Compound  Symmetry  Case  Method  Remark  Result
Co3Ni5  P2/m  neutral point defect V_Ni (site 3 of 3), supercell of 32 atoms  HSE12  doubtful: the cells may be in different spin or electronic states, so their differences needn't come from the stated change  DOS near EF (about ±0.4 eV) 0.206 states/eV per atom; spin polarization near EF -8.28 %; total magnetic moment per cell 41.01 μ_B; largest local magnetic moment (spin contribution) 2.271 μ_B
La2MnIr3Si4  C222  point defect As_Si (site 3 of 3), 1 of 12 replaced  HSE  -  DOS near EF (about ±0.4 eV) 0.443 states/eV per atom; spin polarization near EF 0.42 %; total magnetic moment per cell 12.07 μ_B; largest local magnetic moment (spin contribution) 4.117 μ_B
Nb2V3Tl  Amm2  -  r²SCAN  -  DOS near EF (about ±0.4 eV) 0.861 states/eV per atom; excess enthalpy over a mechanical mixture of Cmmm V5Tl and Cmmm Nb5Tl 64.20 meV/atom
gray tin (Sn)  -  point defect Be_Sn, 1 of 32 replaced  r²SCAN  -  DOS near EF (about ±0.4 eV) 0.253 states/eV per atom
Sr2RuGa6  P-3  point defect Hg_Ga, 1 of 18 replaced  r²SCAN  -  DOS near EF (about ±0.4 eV) 0.424 states/eV per atom
BaPt2Sb2  C2/m  neutral Pt vacancy (next to 1 Pt and 4 Sb), 40-atom cell  HSE  -  DOS near EF (about ±0.4 eV) 0.409 states/eV per atom
HfTiTe6  P1  -  rev-vdW-DF2  -  DOS near EF (about ±0.4 eV) 0.378 states/eV per atom
W2TiMoSi4  Pmm2  point defect As_Si (next to 4 Mo, 6 Si and 2 W), 1 of 16 replaced  HSEsol  -  DOS near EF (about ±0.4 eV) 0.345 states/eV per atom
V7Al  Cmmm  neutral point defect v_Al, supercell of 32 atoms  GAM  -  DOS near EF (about ±0.4 eV) 1.332 states/eV per atom
Ru3AuAl4  Pmmm  point defect Si_Al (next to 6 Al and 8 Ru), 1 of 16 replaced  r2SCAN+SOC  -  DOS near EF (about ±0.4 eV) 0.189 states/eV per atom
Ti3C2Si  P63/mmc  Zn substituting for Ti (6-fold site), 1 in 24  LDA  -  DOS near EF (about ±0.4 eV) 0.296 states/eV per atom
CaPt2ZnSi  P4/nmm  -  LDA  -  DOS near EF (about ±0.4 eV) 0.472 states/eV per atom
HfZr2AlN  Cmcm  -  HSE  -  DOS near EF (about ±0.4 eV) 0.394 states/eV per atom; excess enthalpy over a mechanical mixture of Cmcm Hf3AlN and Cmcm Zr3AlN 0.205 meV/atom
SrLaRh2N2  P-4m2  point defect O_N, 1 of 8 replaced  HSE12s  -  DOS near EF (about ±0.4 eV) 0.347 states/eV per atom
Ti6Ga2C  P4/mmm  -  r2SCAN+D3(BJ)-ATM  -  DOS near EF (about ±0.4 eV) 0.934 states/eV per atom
BaAg10Zn2  P-1  neutral point defect V_Ag (site 6 of 6), supercell of 26 atoms  r2SCAN+D4  -  DOS near EF (about ±0.4 eV) 0.318 states/eV per atom